First-principles data

NiAl2 (Fm-3m)
functional: SevenNet-0 (machine-learned potential)
enthalpy of formation: -0.52 eV/atom

La2NiTe (R-3m), on the lattice of La2PtTe
functional: DFT-PBEsol
density of electronic states g(E) within roughly 0.2 eV on either side of the Fermi level: 0.631 states/eV per atom
mean Fermi speed: 2.658 10⁵ m/s

MgSc3Pd2 (P4/mmm)
functional: r2SCAN+SOC
atomic volume: 19.5 Å^3/atom

Cd3HgSe4 (Pm-3m)
functional: HSE03
calculated bandgap: 0.00 eV

In2AlAs2N (Imm2)
functional: DFT-PBEsol
density of electronic states g(E) within roughly 0.2 eV on either side of the Fermi level: 0.091 states/eV per atom
Hill shear modulus: 30.01 GPa
E_VRH: 80.05 GPa
ν (Hill average): 0.334
empirically predicted hardness H_V: 4.531 GPa
speed of sound (longitudinal, polycrystalline): 4.660 km s⁻¹

Ba3HfTi2O9 (P-3m1)
functional: DFT-r2SCAN
enthalpy of formation: -3.49 eV/atom

ScTaO4 (scandium tantalate) (P21/c)
functional: DFT-HSE06
calculated minimum direct band gap: 4.135 eV

ReIr5 (Cmmm), under biaxial strain of +3% in the (001) plane
functional: DFT-HSE06
density of electronic states g(E) within roughly 0.2 eV on either side of the Fermi level: 0.598 states/eV per atom
strain energy: 52.98 meV/atom
average in-plane stress (tensile positive): 18.80 GPa

Rb2V2Br3Cl3 (Pm)
functional: DFT-HSE06
remark: not the ground state
net magnetic moment μ: 0.60 μ_B/atom

TaTi2CN2 (Cm)
functional: DFT-PBEsol
lowest Γ-point phonon frequency excluding acoustic modes (imaginary reported as negative): 153.2 cm-1

ZrTiC2 (Pmmn)
functional: DFT-r2SCAN
density of electronic states g(E) within roughly 0.2 eV on either side of the Fermi level: 0.132 states/eV per atom

La2TeS (R-3m)
functional: DFT-PBEsol
density of electronic states g(E) within roughly 0.2 eV on either side of the Fermi level: 0.398 states/eV per atom
mean Fermi speed: 3.755 10⁵ m/s
Hill shear modulus: 35.11 GPa
E_VRH: 90.72 GPa
second-order elastic constant C11: 116.6 GPa
second-order elastic constant C12: 41.50 GPa

TaSi (Pnma), -0.5% [001] uniaxial strain
functional: SevenNet-0 (machine-learned potential)
strain energy: 0.215 meV/atom
uniaxial stress (+ tensile, − compressive): -0.894 GPa

CaZnP (C2/m)
functional: DFT-r2SCAN
lowest Γ-point phonon frequency excluding acoustic modes (imaginary reported as negative): 121.3 cm-1

ZrGeS3Se (Cmc21)
functional: vdW-DF3-opt1
atomic volume: 22.0 Å^3/atom

GaGeSb (P-3m1)
functional: DFT-HSE06
calculated bandgap: 0.00 eV